Cs4Ag2PAs (space group Amm2) by PET-MAD-S 1.6 (machine-learned potential) => E_f -0.45 eV atom⁻¹
AgAlGeSe₃S (space group P1) by DFT-PBEsol => E_f -0.47 eV atom⁻¹
intermetallic WTaNbRu₃ (space group P4mm) by DFT-r2SCAN => E_f -0.13 eV atom⁻¹
Co2NiSi3 (space group C2/m) by PET-OMat-S (machine-learned potential) => E_f -0.40 eV atom⁻¹
YScSb (space group P4/nmm) by DFT-HSE06 => E_f -1.03 eV atom⁻¹
intermetallic V₆CuNi (space group Pm-3) by PET-OMat-S (machine-learned potential) => E_f -0.06 eV atom⁻¹
intermetallic Mg₄LiAg₂ (space group R-3m) by DFT-PBEsol => E_f -0.16 eV atom⁻¹
tantalum tin lead selenide Ta₃SnPb₂Se₆ (space group P-62m) by DFT-r2SCAN => E_f -0.73 eV atom⁻¹
Ba₂Zn₂BiSbF₂ (space group P4mm) by DFT-r2SCAN => E_f -1.95 eV atom⁻¹
rubidium sodium lithium bromide Rb₂NaLiBr₄ (space group P4mm) by DFT-PBEsol => E_f -1.72 eV atom⁻¹
intermetallic AgInAu (space group Ima2) by PET-OMAD-S (machine-learned potential) => E_f -0.08 eV atom⁻¹
zirconium aluminum nitride Zr₂AlN (space group R3m) by DFT-HSE06 (remark: doubtful: it includes the strain energy of another functional's geometry) => E_f -1.17 eV atom⁻¹
Mg₅SSe₄ (space group Immm) by PET-OMAD-S (machine-learned potential) => E_f -1.30 eV atom⁻¹
intermetallic YSc₂ (space group R-3m) by DFT-r2SCAN => E_f 0.05 eV atom⁻¹
TaSi₂C₃ (space group Imm2) by BEEF-vdW => E_f 0.06 eV atom⁻¹
Cu2HgSiSe2S2 (space group Fmm2) by DFT-r2SCAN => E_f -0.43 eV atom⁻¹
Ag2MgSiTe4 (space group I-42m) by BLYP (remark: doubtful: it includes the strain energy of another functional's geometry) => E_f -0.28 eV atom⁻¹
Pb₂CdS₂Se (space group P-3m1) by DFT-PBEsol => E_f -0.52 eV atom⁻¹
AuNO₃ (space group R-3c) by SevenNet-l3i5 (machine-learned potential) => E_f 0.07 eV atom⁻¹
Ru₆Zn₄SiGe (space group C2/m) by optB88-vdW (remark: doubtful: it includes the strain energy of another functional's geometry) => E_f -0.07 eV atom⁻¹
scandium carbide Sc₃C₂ (space group P-3m1) by PET-OMat-S (machine-learned potential) => E_f -0.51 eV atom⁻¹
Hg2Zn4Se3Te3 (space group P3m1) by PET-OMAD-S (machine-learned potential) => E_f -0.37 eV atom⁻¹
CuSbS (space group Pmn2₁) by DFT-PBEsol => E_f -0.15 eV atom⁻¹
Hf4ZrS9Te (space group P3m1) by PET-OMat-S (machine-learned potential) (remark: doubtful: it includes the strain energy of another functional's geometry) => E_f -1.49 eV atom⁻¹